Computed values

intermetallic CrFePtNi (space group Pmm2), +0.75% biaxial strain in the (100) plane by MACE-MPA-0 (machine-learned potential) => strain energy 1.450 meV atom⁻¹, mean in-plane normal stress in the tension-positive convention 2.396 GPa
magnesium zinc oxide (MgZn5O6) (space group R3), -1% biaxial strain in the (0001) plane by MACE-MPA-0 (machine-learned potential) => strain energy 1.651 meV atom⁻¹, mean in-plane normal stress in the tension-positive convention -2.176 GPa
ordered W0.5Mo0.5Al5 (space group P312), -0.5% uniaxial strain along [11-20] by EAM (force field) => strain energy 0.092 meV atom⁻¹, tension-positive uniaxial stress -0.375 GPa
cubic BaTiO3 (space group Pm-3m), +3% biaxial strain in the (110) plane, other dimensions held by CHGNet 0.3.0 (machine-learned potential) => strain energy 26.64 meV atom⁻¹, mean in-plane normal stress in the tension-positive convention 10.36 GPa
α-SnO (space group P4/nmm), +3% biaxial strain in the (001) plane by DFT-PBE (remark: doubtful: it includes the strain energy of another functional's geometry) => strain energy 5.339 meV atom⁻¹
alpha-Ta2C (space group P-3m1), -1% biaxial strain in the (0001) plane by DFT (LDA) => strain energy 5.179 meV atom⁻¹, mean in-plane normal stress in the tension-positive convention -6.339 GPa
ordered NbAs0.5P1.5 (space group Cm), -2.25% uniaxial strain along [001] by MACE-MPA-0 (machine-learned potential) => strain energy 5.046 meV atom⁻¹, tension-positive uniaxial stress -4.204 GPa
WMo (space group Cmmm), -2% biaxial strain in the (100) plane by PET-OMat-S (machine-learned potential) => strain energy 21.51 meV atom⁻¹, mean in-plane normal stress in the tension-positive convention -11.00 GPa